Formula	Symmetry	Method	Result
Na$_{2}$MnSe$_{2}$S	C2/m, #12	r2SCAN meta-GGA	electrons per atom (filled shells, Mn 3d) 5.3; band centre from the valence band top (filled shells, Mn 3d) -3.16 eV; electrons per atom (filled shells, Se 4p) 4.8; band centre from the valence band top (filled shells, Se 4p) -2.18 eV; electrons per atom (filled shells, S 3p) 4.9; band centre from the valence band top (filled shells, S 3p) -2.54 eV
CdBiSb	P3m1, #156	r²SCAN+rVV10	electrons per atom (filled shells, Sb 5s) 1.8; band centre from the Fermi level (filled shells, Sb 5s) -9.25 eV; electrons per atom (filled shells, Sb 5p) 3.6; band centre from the Fermi level (filled shells, Sb 5p) -2.87 eV
BaZnSn$_{4}$	Cmcm, #63	r2SCAN meta-GGA	electrons per atom (filled shells, Ba 5p) 6.0; band centre from the Fermi level (filled shells, Ba 5p) -14.06 eV; electrons per atom (filled shells, Zn 3d) 10; band centre from the Fermi level (filled shells, Zn 3d) -7.39 eV; electrons per atom (filled shells, Sn 5s) 1.6; band centre from the Fermi level (filled shells, Sn 5s) -7.07 eV
LaPd$_{10}$Cu$_{2}$	Fmmm, #69	r2SCAN meta-GGA	electrons per atom (filled shells, La 5d) 1.9; band centre from the Fermi level (filled shells, La 5d) -2.77 eV; electrons per atom (filled shells, La 4f) 0.2; band centre from the Fermi level (filled shells, La 4f) -1.90 eV; electrons per atom (filled shells, Pd 4d) 9.3; band centre from the Fermi level (filled shells, Pd 4d) -2.40 eV
RaSnS$_{3}$	Pnma, #62	r²SCAN+rVV10	electrons per atom (filled shells, Sn 5s) 1.2; band centre from the valence band top (filled shells, Sn 5s) -7.77 eV; electrons per atom (filled shells, Sn 5p) 2.0; electrons per atom (filled shells, S 3p) 4.9; band centre from the valence band top (filled shells, S 3p) -1.86 eV
Be$_{3}$N$_{2}$	P6$_{3}$/mmc, #194	r2SCAN meta-GGA	electrons per atom (filled shells, N 2p) 4.4; band centre from the valence band top (filled shells, N 2p) -3.19 eV
C14H12BrN5O2	P-1	r²SCAN+rVV10	electrons per atom (filled shells, N 2p) 3.5; band centre from the valence band top (filled shells, N 2p) -5.46 eV; electrons per atom (filled shells, Br 4p) 5.7; band centre from the valence band top (filled shells, Br 4p) -0.64 eV
RhBrCl$_{2}$	C2/m, #12	r²SCAN+rVV10	electrons per atom (filled shells, Rh 4d) 7.7; band centre from the valence band top (filled shells, Rh 4d) -2.41 eV; electrons per atom (filled shells, Br 4p) 5.1; band centre from the valence band top (filled shells, Br 4p) -2.83 eV; electrons per atom (filled shells, Cl 3p) 5.3; band centre from the valence band top (filled shells, Cl 3p) -3.40 eV
ScMnRhPd	F$\bar{4}$3m, #216	r2SCAN meta-GGA	electrons per atom (filled shells, Sc 3d) 1.8; band centre from the Fermi level (filled shells, Sc 3d) -2.90 eV; electrons per atom (filled shells, Mn 3d) 5.4; band centre from the Fermi level (filled shells, Mn 3d) -3.32 eV; electrons per atom (filled shells, Rh 4d) 8.5; band centre from the Fermi level (filled shells, Rh 4d) -2.70 eV
SrCaSn	Pnma, #62	r2SCAN meta-GGA	electrons per atom (filled shells, Sn 5s) 1.7; band centre from the valence band top (filled shells, Sn 5s) -6.52 eV; electrons per atom (filled shells, Sn 5p) 4.5; band centre from the valence band top (filled shells, Sn 5p) -1.03 eV
Pd$_{14}$Te	P$\bar{1}$, #2	r2SCAN meta-GGA	electrons per atom (filled shells, Pd 4d) 9.3; band centre from the Fermi level (filled shells, Pd 4d) -2.53 eV; electrons per atom (filled shells, Te 5s) 1.7; band centre from the Fermi level (filled shells, Te 5s) -12.45 eV; electrons per atom (filled shells, Te 5p) 3.7; band centre from the Fermi level (filled shells, Te 5p) -5.38 eV
Na$_{2}$CaPbF$_{8}$	Pmmm, #47	r2SCAN meta-GGA	electrons per atom (filled shells, Pb 6s) 0.8; band centre from the valence band top (filled shells, Pb 6s) -7.45 eV; electrons per atom (filled shells, Pb 6p) 0.7; band centre from the valence band top (filled shells, Pb 6p) -4.38 eV; electrons per atom (filled shells, F 2p) 5.7; band centre from the valence band top (filled shells, F 2p) -2.31 eV
CaZrIrO6	P-31c	r2SCAN meta-GGA	electrons per atom (filled shells, Zr 4d) 1.7; band centre from the valence band top (filled shells, Zr 4d) -3.71 eV; electrons per atom (filled shells, Ir 5d) 6.0; band centre from the valence band top (filled shells, Ir 5d) -5.04 eV; electrons per atom (filled shells, O 2p) 4.9; band centre from the valence band top (filled shells, O 2p) -2.83 eV
ZrSeSBr₂	P1̄	r²SCAN+rVV10	electrons per atom (filled shells, Zr 4d) 2.7; electrons per atom (filled shells, Se 4p) 4.1; band centre from the valence band top (filled shells, Se 4p) -2.66 eV; electrons per atom (filled shells, S 3p) 4.3; band centre from the valence band top (filled shells, S 3p) -3.29 eV; electrons per atom (filled shells, Br 4p) 5.3
LaIrGe	I4$_{1}$md, #109	r2SCAN meta-GGA	electrons per atom (filled shells, La 5d) 2.0; band centre from the Fermi level (filled shells, La 5d) -2.62 eV; electrons per atom (filled shells, La 4f) 0.2; band centre from the Fermi level (filled shells, La 4f) -1.80 eV; electrons per atom (filled shells, Ir 5d) 8.1; band centre from the Fermi level (filled shells, Ir 5d) -2.62 eV
Cs$_{2}$AgNpI$_{6}$	P$\bar{3}$m1, #164	r²SCAN+U	electrons per atom (filled shells, Cs 5p) 6.0; band centre from the valence band top (filled shells, Cs 5p) -8.20 eV; electrons per atom (filled shells, Ag 4d) 9.9; band centre from the valence band top (filled shells, Ag 4d) -2.88 eV; electrons per atom (filled shells, Np 6d) 2.0; electrons per atom (filled shells, Np 5f) 4.2
NiPdAgIn	F$\bar{4}$3m, #216	r2SCAN meta-GGA	electrons per atom (filled shells, In 5s) 1.2; band centre from the Fermi level (filled shells, In 5s) -6.34 eV; electrons per atom (filled shells, In 5p) 2.4; band centre from the Fermi level (filled shells, In 5p) -3.50 eV
NaMnPaS$_{4}$	Imma, #74	r2SCAN meta-GGA	electrons per atom (filled shells, Mn 3d) 5.3; band centre from the valence band top (filled shells, Mn 3d) -2.71 eV; electrons per atom (filled shells, Pa 6d) 2.7; electrons per atom (filled shells, Pa 5f) 1.7; band centre from the valence band top (filled shells, Pa 5f) -1.88 eV; electrons per atom (filled shells, S 3p) 4.7
C$_{4}$H$_{14}$N$_{16}$O$_{2}$	P$\bar{1}$, #2	r²SCAN+rVV10	electrons per atom (filled shells, C 2p) 2.0; band centre from the valence band top (filled shells, C 2p) -6.78 eV; electrons per atom (filled shells, H 1s) 0.5; band centre from the valence band top (filled shells, H 1s) -8.13 eV; electrons per atom (filled shells, O 2p) 4.6; band centre from the valence band top (filled shells, O 2p) -3.30 eV
LuRh$_{2}$ Laves phase	-	r2SCAN meta-GGA	electrons per atom (filled shells, Lu 5d) 2.0; band centre from the Fermi level (filled shells, Lu 5d) -2.76 eV; electrons per atom (filled shells, Lu 4f) 14; band centre from the Fermi level (filled shells, Lu 4f) -4.87 eV; electrons per atom (filled shells, Rh 4d) 8.3; band centre from the Fermi level (filled shells, Rh 4d) -2.73 eV
LaRuGa6	P4/mmm	r2SCAN meta-GGA	electrons per atom (filled shells, Ga 4s) 1.0; band centre from the Fermi level (filled shells, Ga 4s) -6.65 eV; electrons per atom (filled shells, Ga 4p) 2.0; band centre from the Fermi level (filled shells, Ga 4p) -3.48 eV
BaAg$_{2}$AuBr$_{8}$	P$\bar{1}$, #2	r²SCAN+rVV10	electrons per atom (filled shells, Ag 4d) 9.7; band centre from the Fermi level (filled shells, Ag 4d) -3.25 eV; electrons per atom (filled shells, Ba 5p) 6.0; band centre from the Fermi level (filled shells, Ba 5p) -12.65 eV; electrons per atom (filled shells, Au 5d) 9.2; band centre from the Fermi level (filled shells, Au 5d) -4.71 eV
HfCuAgZn	F-43m	r2SCAN meta-GGA	electrons per atom (filled shells, Zn 3d) 10; band centre from the Fermi level (filled shells, Zn 3d) -7.31 eV
Ca$_{2}$ZrIr$_{4}$Ge$_{3}$	P$\bar{4}$m2, #115	r2SCAN meta-GGA	electrons per atom (filled shells, Zr 4d) 3.0; band centre from the Fermi level (filled shells, Zr 4d) -3.06 eV; electrons per atom (filled shells, Ir 5d) 8.2; band centre from the Fermi level (filled shells, Ir 5d) -3.01 eV; electrons per atom (filled shells, Ge 4s) 1.5; band centre from the Fermi level (filled shells, Ge 4s) -9.64 eV
Zn$_{3}$Ni$_{4}$Sb$_{2}$O$_{12}$	C2/c, #15	r²SCAN+U	electrons per atom (filled shells, Zn 3d) 9.9; band centre from the valence band top (filled shells, Zn 3d) -5.52 eV; electrons per atom (filled shells, Ni 3d) 8.2; band centre from the valence band top (filled shells, Ni 3d) -3.07 eV; electrons per atom (filled shells, Sb 5s) 0.7; band centre from the valence band top (filled shells, Sb 5s) -9.57 eV
CaInUCl6	P-31c	r²SCAN+U	electrons per atom (filled shells, In 5s) 2.0; band centre from the valence band top (filled shells, In 5s) -3.37 eV; electrons per atom (filled shells, In 5p) 0.6; electrons per atom (filled shells, U 6d) 1.6; electrons per atom (filled shells, U 5f) 3.2; band centre from the valence band top (filled shells, U 5f) -0.06 eV
CaGe$_{2}$VO$_{7}$	C2, #5	r²SCAN+U	electrons per atom (filled shells, Ge 4s) 0.5; band centre from the valence band top (filled shells, Ge 4s) -8.15 eV; electrons per atom (filled shells, Ge 4p) 0.9; band centre from the valence band top (filled shells, Ge 4p) -5.06 eV; electrons per atom (filled shells, V 3d) 2.9; band centre from the valence band top (filled shells, V 3d) -3.32 eV
Ca$_{2}$YbSbBr$_{3}$	P4/mmm, #123	r²SCAN+rVV10	electrons per atom (filled shells, Yb 5d) 1.3; band centre from the valence band top (filled shells, Yb 5d) -4.70 eV; electrons per atom (filled shells, Yb 4f) 13.9; band centre from the valence band top (filled shells, Yb 4f) -0.10 eV; electrons per atom (filled shells, Sb 5s) 1.6; band centre from the valence band top (filled shells, Sb 5s) -9.66 eV
InV$_{4}$Se$_{8}$	R$\bar{3}$m, #166	r2SCAN meta-GGA	electrons per atom (filled shells, In 5s) 1.1; band centre from the Fermi level (filled shells, In 5s) -5.97 eV; electrons per atom (filled shells, In 5p) 1.4; electrons per atom (filled shells, V 3d) 3.7; band centre from the Fermi level (filled shells, V 3d) -2.04 eV; electrons per atom (filled shells, Se 4p) 4.6
Tl$_{2}$PbNb$_{2}$O$_{7}$	C2/m, #12	r²SCAN+rVV10	electrons per atom (filled shells, Tl 6s) 1.8; band centre from the valence band top (filled shells, Tl 6s) -3.35 eV; electrons per atom (filled shells, Tl 6p) 0.6; band centre from the valence band top (filled shells, Tl 6p) -3.59 eV; electrons per atom (filled shells, Pb 6s) 1.9; band centre from the valence band top (filled shells, Pb 6s) -5.80 eV
La$_{2}$Pt	Cmc2$_{1}$, #36	r2SCAN meta-GGA	electrons per atom (filled shells, La 5d) 2.2; band centre from the Fermi level (filled shells, La 5d) -1.79 eV; electrons per atom (filled shells, La 4f) 0.2; band centre from the Fermi level (filled shells, La 4f) -1.98 eV; electrons per atom (filled shells, Pt 5d) 8.9; band centre from the Fermi level (filled shells, Pt 5d) -3.54 eV
MnCu4In	P63mc	r2SCAN meta-GGA	electrons per atom (filled shells, Mn 3d) 5.5; band centre from the Fermi level (filled shells, Mn 3d) -3.55 eV; electrons per atom (filled shells, Cu 3d) 9.8; band centre from the Fermi level (filled shells, Cu 3d) -3.15 eV; electrons per atom (filled shells, In 5s) 1.3; band centre from the Fermi level (filled shells, In 5s) -6.40 eV